DFT results

With r²SCAN, we obtain for vanadium substituting for Ni in NiSi2 [Fm-3m] a partial charge on vanadium from Bader analysis of 0.67 e, a μ(V) of 1.08 μB, a relaxation volume ΔV_rel of 5.0 Å3 and a d_min(V-Si) of 2.40 Å.
With r2SCAN+rVV10, we obtain for Pd2 on θ-TaN(0001) terminated by a full NH layer in place of the next N (lowest form found, unreacted with the surface) (remark: this method missed its lab check; rests on an intact structure that is metastable against reacting with the surface; the program warned about an electronic state; the slab's magnetism may be an artefact; the flat form may be barely stable, or a saddle; an idealized termination; the flat form isn't level) an Eb = [n E_adatom/slab − E_cluster/slab − (n − 1) E_slab]/n of 0.30 eV, an E_(N−1) + E1 − EN (adsorbed clusters and isolated adatom) of 0.60 eV and a binding energy per atom relative to free atoms (positive = bound) of 1.67 eV.
Calculations on the reactant complex of the gas-phase protolysis MoH2Cp2 + H2O2 → MoH(OOH)Cp2 + H2 (singlet) with ωB97X-D3(BJ) yield a Mo-H bond length (bond that breaks during the reaction) of 1.68 Å, a Mayer bond order for the molybdenum–hydrogen bond that undergoes cleavage in the reaction of 0.83, a H-O bond length (bond that breaks during the reaction) of 0.99 Å, a Mayer bond order for the hydrogen–oxygen bond that undergoes cleavage in the reaction of 0.91, a Mo–O separation for the bond created by the reaction of 3.61 Å and a Mayer bond order of the Mo–O bond formed in the reaction of 0.00.
With HSE06+D3(BJ), we obtain for an S vacancy near the interface of amorphous Al2O3 on monolayer MoS2 (1.5 Å into the monolayer MoS2 from interface 1, at a site bonded to 3 Mo) (remark: one site in one model; this method missed its lab check) an isotropic hyperfine coupling constant A_iso of the 95Mo nucleus with the most spin density, charge state -2 of 34.8 MHz.
Calculations on a N interstitial defect (N_{i}) in Al2Pt [Fm-3m] (having pushed one Pt off its site) with GGA-PBEsol (remark: not checked against measurements; a lower pair with a displaced host atom isn't counted) yield an E_f − E_f,min for N sites, Pt-rich limit bounded by zero native defect formation energy of 0.00 eV, an E_f − E_f,min for N sites, Al-rich limit bounded by zero native defect formation energy of 0.89 eV and an E_f − E_f,min for N sites at mid-range chemical potentials of 0.30 eV.
Calculations on an N atom (in C2H6N; bonded to 2 C, and to 2 W of the surface) of reacted Ta(NMe2)5 (split into C8H24N4Ta (on W) and C2H6N (on W)) on bare W(110) (coverage 0.88 per nm²) with r2SCAN ΔSCF on r2SCAN+rVV10 geometries (remark: not checked against measurements; other products may be lower) yield a core-level N 1s binding-energy shift (relative to N bonded to 2 C and Ta in gaseous Ta(NMe2)5, a mean over 5 such atoms, after adding the adsorbate-free surface's work function) of 0.98 eV, an initial-state part of the N 1s shift (relative to N bonded to 2 C and Ta in gaseous Ta(NMe2)5, a mean over 5 such atoms, after adding the adsorbate-free surface's work function) of 3.18 eV and a final-state (screening) part of the N 1s shift (relative to N bonded to 2 C and Ta in gaseous Ta(NMe2)5, a mean over 5 such atoms, after adding the adsorbate-free surface's work function) of -2.20 eV.
With r²SCAN, we obtain for the Li-C pair (Li_{Al}–C_{N}) in AlN (charge -2, C3v symmetry, local vibrational mode: the only one, mostly of atoms other than the defect's C and Li, in a phonon gap) (remark: its lab check passed, but had no case like this) a wave number within the harmonic approximation of 594 cm⁻¹ and a vibrational frequency in the harmonic approximation with the defect's C labelled as ¹³C rather than ¹²C of 593 cm⁻¹.
With HSE, we obtain for N_O-H complex near the a-Al2O3/a-In3GaZn2O8 interface (6.9 Å into the amorphous In3GaZn2O8 from interface 1) (remark: one site in one model; includes a wider rearrangement of the stack; its depth differs with its charge; not checked against measurements) a H binding energy at fixed charge state q = +4 (free-atom reference, positive = bound) of 3.36 eV and a H binding energy at fixed charge state q = +2 (free-atom reference, positive = bound) of 3.37 eV.